With LC-ωPBE-D3(BJ)/SMD//B3LYP-D4 with no outer waters, we obtain for the aqueous conversion of [Al(C2H3O2)3(H2O)3] (octahedral, singlet, ligand bound by 3 carboxyl O) to [Al(C2H3O2)3(H2O)2] (octahedral, singlet, ligand bound by 4 carboxyl O) (balanced by liquid water; ligand, in any protonation state: acetate) (remark: not checked against measurements) a standard Gibbs free energy change at 25 °C of 2.2 kJ/mol. With r2SCAN+rVV10, we obtain for a phosphorus adatom on molybdenum (110) (remark: not checked against measurements) an adsorption energy referenced to the isolated gas-phase atom (negative if bound) of -6.004 eV. With DFT-r2SCAN, we obtain for As-site-doped GaAs (F-43m) with 3.4×10²⁰ Si atoms per cm³ (1.56% of that sublattice) (neutral dopants in a periodic supercell, undoped r2SCAN lattice parameters) (remark: not checked against measurements) a spin–orbit coupling (SOC) contribution to the depth of E$_F$ below the valence band top for the pure host with rigid bands at the same hole density of 0.086 eV. With HSE06 on r2SCAN geometries, we obtain for an In atom (with a share of the trapped electrons; neighbours O at 2.09, 2.19, 2.24, 2.42 and 2.45 Å; nearest metal Zn at 2.76 Å; 4.7 Å from the defect) at interstitial H (charge -1; as a hydroxyl; nearest metals Zn at 2.4 Å, Ga at 2.5 Å, Ga at 2.7 Å, Zn at 2.9 Å and Zn at 2.9 Å) in amorphous InGaZnO$_4$ (remark: such values missed their lab check, which had only other elements; a learned potential made the glass; it may ionize in a larger cell; metals trap two of the electrons, and in HSE06 such forms are almost never as stable as charge +1; the sign means little, as η is near 1) a ¹¹⁵In NQCC (C_Q) of -134 MHz and a quadrupolar asymmetry of 0.96. Calculations on the gas-phase reaction TaF4(SMe) → TaF4 + SMe with CCSD(T)//PBE0-D3(BJ) (remark: not checked against measurements) yield a BDE at 298 K of 315.4 kJ/mol. Calculations on a $\mathrm{Sb_{N}}$ center in β-Si$_3$N$_4$ (charge -3, spin 1/2, on the N site with 3 Si at a mean 1.74 Å, about C1 symmetry, nucleus: N with 3 Si at 1.71 to 1.78 Å, 4.25 Å from the atom with the most spin) with DD-PBE0 on HSE06 geometries (remark: this charge is never the stable one) yield an isotropic hyperfine parameter A$_{iso}$ of ¹⁴N of 14.5 MHz, a dipolar hyperfine coupling T of ¹⁴N (A∥ = A$_{iso}$ + 2T) of 1.86 MHz, a ¹⁴N nuclear quadrupole coupling constant of -2.22 MHz and a net spin within the atom's Voronoi cell of 0.042 electrons. With optB88-vdW//rev-vdW-DF2, we obtain for CH$_3$C(CH$_2$)N(ads) on Al-terminated CuAl$_2$(001), θ phase (remark: the same calculation in rev-vdW-DF2 missed its lab check) a reaction energy to form it from the gases CH$_4$, NH$_3$ and H$_2$ of 1.60 eV. With RPBE, we obtain for P at the Σ9 (114)[1-10] symmetric tilt grain boundary in bcc W (one solute atom per 0.85 nm²) (remark: only its sign in r2SCAN was checked against measurements) a free-surface minus interface segregation energy per solute atom (Rice-Wang, negative = embrittling), with the most stable site on either fracture surface of -1.38 eV. Calculations on Nb-doped β-Ga$_2$O$_3$ (C2/m, 4.17% of Ga sites substituted, 1.6×10²¹ cm⁻³) (periodically repeated neutral dopants, site with 6 O neighbors and point symmetry m, r2SCAN lattice constants of the pristine host, no SOC) with LAK on r2SCAN geometries (remark: not checked against measurements; dopant states pin the Fermi level, so the carrier count is an estimate) yield a M$_{tot}$ per dopant of 1.78 Bohr magnetons, a μ(Nb) of 1.36 Bohr magnetons and a magnetic moment on the atoms neighboring Nb of 0.04 Bohr magnetons. Calculations on a slab model of the orthorhombic Pca21 ZrO$_2$ (001) surface (free-standing, 6 cation layers) (bare slab, polar direction along c, face labels follow the polarization of the bulk-truncated structure) with r2SCAN+rVV10 (remark: not checked against measurements; the film left that phase as it relaxed, and what it became depends on the search) yield a slab energy in excess of the bulk crystal divided by the total area of both surfaces of 1.888 J/m2, an energy difference E − E$_m$ (m: bulk monoclinic P21/c phase) of 559.0 meV per cation and a difference in vacuum energy level, positively poled face minus negatively poled face of 0.00 eV. With rev-vdW-DF2//r2SCAN+rVV10, we obtain for the reaction 1/2 H2(g) → H(surface) on initially clean Ni(110) after adsorption of 2.9 H atoms per nm² (cell area 0.68 nm²) (remark: r2SCAN+rVV10 missed its lab check; its electronic state is in doubt) an average reaction energy from zero to this coverage of -0.41 eV and a ΔE$_r$ averaged over the coverage interval starting at 1.5 nm⁻² and ending at this coverage of -0.44 eV. Calculations on a $\mathrm{Co_{Al}}$ center in α-Al$_2$O$_3$ (R$\bar{3}$c) (chemical potentials referenced to the elemental phases) with rev-vdW-DF2 with HSE06 band edges (remark: not checked against measurements) yield a formation energy (E$_F$ = E$_g$/2) of 5.32 eV and a thermodynamically stable charge state at E$_F$ = E$_{VBM}$ + E$_g$/2 of 0.00 e. With ωB97M-V/C-PCM//B3LYP-D4, we obtain for the rupture of the Si–N linkage upon NH$_2$O⁻ attack on Si(NHSiH$_3$)$_2$F–NHSiH$_3$ (a molecular model of silicon nitride) in aqueous media (with 3 extra explicit water molecules and 1 M etchant, via an associative route) (remark: this method missed its lab check; in ωB97M-V/SMD it lies below a neighboring minimum, so is no barrier from that side) a G$_{rel}$ of the 2nd TS (H transfer, 25 °C, reference: reactants at infinite separation) of 16.9 kJ/mol. Calculations on an O atom (bonded to 2 In and 2 Zn; 3.36 Å from the defect) at an O vacancy (charge 0; the missing O was bonded to 3 In; nearest metals In at 1.3 Å, In at 1.9 Å, In at 2.6 Å, In at 3.6 Å and Zn at 3.8 Å) in amorphous oxide with a metal composition of In:Ga:Zn = 3:1:2 with DFT-r2SCAN (remark: not checked against measurements; a learned potential made the glass; with the core hole its sign may differ) yield an initial-state contribution to the O 1s binding energy shift from the average over O atoms in the defect-free film of 0.11 eV and a change in the atom's initial-state O 1s binding energy on introducing the defect of 0.04 eV. Calculations on a free-standing (011) film of 8 cation layers cut from polar orthorhombic (Pca21) Hf0.5Zr0.5O2 (polar axis c, Hf and Zr in alternate planes, with 1 H2O taken up on each face per 37 Å² cell) with PBEsol on r2SCAN+rVV10 geometries (remark: not checked against measurements) yield a parent bulk phase energy with the monoclinic (P21/c) bulk set to zero of 55.2 meV per cation. With r2SCAN+rVV10, we obtain for the band of the Si-O stretch of OH bonded to Si (mixed with the motion of the slab's own bonds; the lower in wavenumber of 2 such; one mode per cell) at the reacting site before the step O-H* + SiPh(OMe)3 → O-SiPh(OMe)2* + MeOH on a-SiO$_2$ terminated by OH at an areal density of 4.1 nm⁻² (simulation cell of 1.5 nm²) (remark: such values missed their lab check in r2SCAN+rVV10; one small patch, and a learned potential made the glass; less sure, as it couples to atoms that were held) an ω$_{harm}$ of 924 1/cm and a harmonic wavenumber after deuteration (H → D) of 907 1/cm. Calculations on the reaction Sb(CH3)3(g) → Sb(CH3)2* + CH3* (dissociative adsorption) at two bonded surface atoms (bare Si and bare Si) on otherwise H-saturated Si(110) (surface supercell of 1.25 nm²) with transition-state theory on HSE06-D3(BJ)//r2SCAN+rVV10 (remark: r2SCAN+rVV10 missed its lab check on barriers) yield a common logarithm of the rate constant in s⁻¹ for the adsorbed reactant to cross the barrier at 400 °C of 1.6, a common logarithm of the rate constant in s⁻¹ for the adsorbed reactant to cross the barrier at 600 °C of 4.7, a common logarithm of the rate constant in s⁻¹ for the adsorbed reactant to cross the barrier at 800 °C of 6.6 and a common logarithm of the rate constant in s⁻¹ for the adsorbed reactant to cross the barrier at 1000 °C of 8.0. With RPBE, we obtain for near-interface Si dangling bond (back bonds: 2 Si, 1 O) in a HfO$_2$/SiO$_2$/Si(001) stack (0.6 Å into the Si from interface 1, the upper (001) face of Si against SiO2, total charge 0, reaction: Si-H + H′2 → Si-H′ + HH′) (remark: one path at one site in one model; more than one step, with one saddle converged; the same calculation in HSE06 missed its lab check) an E$_a$ (forward) of 1.69 eV and a reverse barrier of 2.21 eV. Calculations on the reaction Si-O + HF → Si-F + H-O of one molecule with one Si-O bond in Si$_{30}$B$_8$O$_{72}$ glass (a borosilicate with cation ratio B:Si = 4:15) (local geometry of one site selected for a low transition state: Si–O 1.62 Å, Si–O–Si 130°, 4 O nearest neighbours at the attacked Si, 2 Si at the leaving O) with transition-state theory on r2SCAN+rVV10 (remark: not checked against measurements; the glass is a bond-switching model; the attacked bond doesn't fully break; no tunnelling or back reaction) yield a log10 of the attempt frequency in s⁻¹ at 25 °C, including the zero-point energy factor of 13.5, a log10 of the reaction rate constant k in s⁻¹ at 400 °C, starting from the molecular precursor state beside the bond of 4.7, a log10(r/s⁻¹) for the per-bond rate r at 400 °C and an equilibrium gas pressure of 1 bar of 1.2, a log10 of the attempt frequency in s⁻¹ at 400 °C, including the zero-point energy factor of 12.8, a log10 of the reaction rate constant k in s⁻¹ at 900 °C, starting from the molecular precursor state beside the bond of 7.9 and a log10(r/s⁻¹) for the per-bond rate r at 900 °C and an equilibrium gas pressure of 1 bar of 3.0. With CCSD(T)//ωB97X-D3(BJ), we obtain for the gas-phase dissociation MoS → Mo + S (remark: not checked against measurements) a D_0 of 3.73 eV. With DFT-PBEsol, we obtain for S diffusion along the Σ5 (310)[001] symmetric tilt grain boundary in fcc Ag (remark: the same calculation in r2SCAN missed its lab check) an Arrhenius activation energy for diffusion along [001], including any point-defect formation term of 0.45 eV. With ωB97M-V//ωB97X-D3(BJ), we obtain for gaseous FeCl2 (name: iron dichloride) a contribution of iron 3d atomic orbitals to the molecular orbital holding the excess electron in the relaxed anion of 60 %, a contribution of iron 4s atomic orbitals to the molecular orbital holding the excess electron in the relaxed anion of 38 % and a r$_{rms}$ (added-electron orbital, anion at its optimized geometry) of 1.4 Å. With RPBE, we obtain for a 5-atom Ag cluster on Ru(0001), with a full layer of H in fcc hollows (lowest-energy structure found, unreacted with the surface) (remark: the same calculation in r2SCAN+rVV10 missed its lab check) an average adatom–adatom binding energy per atom of the cluster, isolated-adatom reference (positive = attractive) of 0.34 eV, a detachment energy of one atom to an isolated adatom of 0.21 eV, a ΔE per atom relative to bulk metal of 0.57 eV, an E$_b$ = (E$_{slab}$ + n E$_{atom}$ − E$_{cluster}$/slab)/n of 1.45 eV and an E$_{frag}$ (3 + 2 atoms, fragments adsorbed) of 0.65 eV. Calculations on wurtzite GaN doped with O (12.5% of anion sites), charge-compensated by cation vacancies (4.17% of cation sites) (fully relaxed Ga$_{46}$N$_{42}$O$_6$ supercell, single-domain) with DFT-r2SCAN (remark: not checked against measurements) yield a stress-form piezoelectric constant (e33) of 0.75 C/m2, a stress-form piezoelectric constant (e31) of -0.41 C/m2, a stress-form piezoelectric constant (e15) of -0.29 C/m2 and a piezoelectric modulus e$_{31}$,f of a laterally clamped film of -0.59 C/m2.